| Compound | Symmetry | System | Theory | Remark | Result |
|---|---|---|---|---|---|
| bare C54-TiSi2(001) | - | surface Ti atom (bonded to 8 Si, and to 5 C of the adsorbate; 0.4 Å above the adsorbate-free surface's top heavy atom) beside intact adsorbed HfCp(NMe2)3, coverage 0.64 per nm² | r2SCAN ΔSCF on r2SCAN+rVV10 geometries | its lab check passed, but had no case like this; the thin slab distorts; the surface is metastable, as it has a lower form; partly dissociated, with a bond stretched by over 18%; its calibration, in a metal, may not carry over; at best metastable, as a reacted form is lower | binding energy of the Ti 2p3/2 photoemission line (zero at the Fermi level, calibrated using one measured line) 454.24 eV |
| amorphous gallium-zinc oxide (5:1 Ga:Zn) | - | O atom (of a hydroxyl; neighbours Ga at 1.82 Å (which has 4 O), Ga at 1.85 Å (4 O); H at 1.089 Å; 1.09 Å from the defect) at an O vacancy with two H 2.7 and 4.2 Å away (charge +2; as one H on metal and a hydroxyl; the missing O was bonded to 3 Ga; the metals nearest to the vacant site are Ga at 2.0 Å, Ga at 2.1 Å, Ga at 2.4 Å, Ga at 2.8 Å and Ga at 3.4 Å) | r2SCAN ΔSCF | a learned potential made the glass; without the cell's charged background, about 0.2 eV higher per unit of positive charge | O 1s XPS binding energy shift vs. the mean over O atoms in the defect-free film 0.91 eV |
| trigonal divanadium nitride | P-31m, trigonal | one F atom captured by the N monovacancy, energetically preferred N site, F adjacent to 6 V, includes forming the vacancy, F2 gas as the fluorine source, removed atom going to pure nitrogen | RPBE on rescaled r2SCAN geometries | not checked against measurements | dissolution energy neglecting zero-point vibrations 1.85 eV; solution energy with zero-point vibrational energy (ZPVE) evaluated at the r2SCAN level 1.88 eV |
| F occupying the oxygen site in amorphous 2:1:3 In-Ga-Zn oxide | - | O site with d(O–Zn) = 1.89 Å and d(O–In) = 2.05, 2.12 Å in the defect-free cell | HSE06 (relaxed in HSE06) | a learned potential made the glass; not checked against measurements; one site in one model | Fermi level, counted upwards from the conduction band minimum, at which the ion takes two electrons and parts into a neutral O vacancy and a distant ion (charge +1) 0.92 eV |
| pristine NiSi(010) in the Pnma setting with b as the smallest lattice parameter | - | C atom (bonded to 3 C and N; C-C 1.52 to 1.53 Å, C-N 1.53 Å) of intact adsorbed SiH2(NHtBu)2, adsorbed at an areal density of 0.44/nm² | r2SCAN ΔSCF on r2SCAN+rVV10 geometries | not checked against measurements; the thin slab distorts; the surface is metastable, as it has a lower form | core-level C 1s binding-energy shift (relative to C bonded to N and 3 C in gaseous SiH2(NHtBu)2, after adding the adsorbate-free surface's work function) -0.05 eV; initial-state part of the C 1s shift (relative to C bonded to N and 3 C in gaseous SiH2(NHtBu)2, after adding the adsorbate-free surface's work function) 1.79 eV; final-state (screening) part of the C 1s shift (relative to C bonded to N and 3 C in gaseous SiH2(NHtBu)2, after adding the adsorbate-free surface's work function) -1.84 eV |
| monoclinic HfO2(001), aminated, with areal densities of 3.8 nm⁻² bridging NH2 and 3.8 nm⁻² bridging OH | - | recoil ejection of H from the surface, T = 0 K, cell area A = 1.06 nm², outward recoil ⊥ surface, outermost H bound to 1 surface N | PBEsol on r2SCAN geometries | not checked against measurements | unrelaxed binding energy of H (cost of removal as a neutral atom, all atoms fixed) 5.36 eV |
| NH2/NH-terminated β-Si3N4(0001) (6.0 NH2 nm⁻², 6.0 NH nm⁻²) | - | loss peak (mostly the scissor of NH2 bonded to Si) in the infrared difference spectrum (after less before, reacting groups only, field normal to the surface, 20 cm-1 line width) of the step N-H* + SiHCl3 → N-SiHCl2* + HCl, supercell cross-section 1.5 nm² | r2SCAN+rVV10 | such values missed their lab check in r2SCAN+rVV10; the product may have lower forms | harmonic wavenumber 1528 cm^-1 |
| amorphous In-Zn oxide (In:Zn = 1:2) | - | O atom (bonded to 2 In and 3 Zn; 3.10 Å from the defect) at an O vacancy (charge 0; the missing O was bonded to 2 In and 2 Zn; nearest metals Zn at 1.5 Å, Zn at 1.6 Å, In at 2.3 Å, In at 2.6 Å and Zn at 2.9 Å) | r2SCAN meta-GGA | such values missed their lab check; a learned potential made the glass; the sign means little, as η is near 1 | NQCC C_Q for ¹⁷O -1.79 MHz; asymmetry parameter η of the electric field gradient tensor 0.94 |
| Cl-substituted hexagonal La2O3(0001), initially bare, with 5.8 O per nm² each swapped for 2 Cl | - | reaction O(surface) + Cl2(g) → 2 Cl(surface) + 1/2 O2(g), 1.20 nm^2 surface supercell | r2SCAN+rVV10 | not checked against measurements; a rebuilt layer, which a real surface needn't reach | integral reaction energy at this coverage, averaged from zero coverage -2.34 eV |
| amorphous phase of In-Ga-Zn-O with 1:4:1 cation stoichiometry | - | O atom (bonded to 3 Ga; 2.56 Å from the defect) at an O vacancy holding one H (charge +1; as H on metal; the missing O was bonded to 2 Ga and 1 Zn; nearest metals Zn at 1.6 Å, Ga at 1.7 Å, Ga at 3.1 Å, Ga at 3.1 Å and Ga at 3.3 Å) | r2SCAN meta-GGA | such values missed their lab check; a learned potential made the glass | NQCC C_Q for ¹⁷O 5.45 MHz; asymmetry parameter η of the electric field gradient tensor 0.38 |
| rutile stannic oxide | - | (N_O + Zn_Sn) complex, charge +2, C1 symmetry, local vibrational mode: the 2nd highest of 2 found about its light atoms, an asymmetric O-N-O stretch | RPBE at r2SCAN's lattice | its lab check passed, but had no case like this | harmonic wavenumber 810 cm^-1 |
| alpha-cristobalite SiO2 (101) surface carrying 4.9 × 10¹⁴ single silanols/cm² | - | band of the Mo-O stretch of O bonded to Mo (one mode per cell) at the reacting site before the step O-MoOCl3* + NH3 → O-MoOCl2(NH2)* + HCl (earlier: MoOCl4 binds at O-H and loses Cl as HCl), supercell cross-section 1.6 nm² | r2SCAN+rVV10 | such values missed their lab check in r2SCAN+rVV10 | harmonic wavenumber 1057 cm^-1; ν̃_harm with H replaced by ²H 1057 cm^-1 |
| Ir(111)-(2×2) with 0.25 ML of O in fcc sites | - | Si atom (bonded to 3 H and N) of intact adsorbed SiH3(NEt2), adsorbed at an areal density of 0.98/nm² | r2SCAN ΔSCF on r2SCAN+rVV10 geometries | not checked against measurements; at best metastable, as a reacted form is lower | core-level Si 2p3/2 binding-energy shift (relative to Si bonded to 3 H and N in gaseous SiH3(NEt2), after adding the adsorbate-free surface's work function) -0.14 eV; initial-state part of the Si 2p3/2 shift (relative to Si bonded to 3 H and N in gaseous SiH3(NEt2), after adding the adsorbate-free surface's work function) 1.64 eV; final-state (screening) part of the Si 2p3/2 shift (relative to Si bonded to 3 H and N in gaseous SiH3(NEt2), after adding the adsorbate-free surface's work function) -1.78 eV |
| wurtzite gallium(III) nitride | - | (Cd_Ga + O_N) complex, charge 0, atom: Cd with 3 N at 2.16 Å and 1 O at 2.28 Å, part of the defect | r2SCAN meta-GGA | - | net Bader charge on Cd in the ground state 1.01 e |
| amorphous phase of In-Ga-Zn-O with 3:1:1 cation stoichiometry | - | In atom (bonded to 5 O; 3.23 Å from the defect) at an O vacancy with one H 3.9 Å away (charge -1; as H on metal; the missing O was bonded to 2 In and 1 Zn; the metals nearest to the vacant site are Ga at 1.1 Å, Zn at 1.8 Å, Zn at 2.0 Å, In at 3.3 Å and Zn at 3.4 Å) | HSE06 on r2SCAN geometries | such values missed their lab check, which had only other elements; a learned potential made the glass; it may ionize in a larger cell; metals trap two of the electrons, and in HSE06 such forms are almost never as stable as charge +1 | ¹¹⁵In NQCC (C_Q) 180 MHz |
| regular Ge-Ge bond with added H and F near the interface of GeO2 on Ge(001) | - | distance from interface 1 into the Ge: 1.1 Å | HISS | one site in one model; not checked against measurements | binding energy of H and F relative to the free atoms (positive = bound), charge 0 in initial and final configurations 5.92 eV; binding energy (positive if bound) relative to a free H atom and a free F atom (Fermi level at the VBM of Ge) 5.92 eV; binding energy (positive if bound) relative to a free H atom and a free F atom (Fermi level at mid-gap of Ge) 5.92 eV; binding energy (positive if bound) relative to a free H atom and a free F atom (Fermi level at the CBM of Ge) 5.92 eV |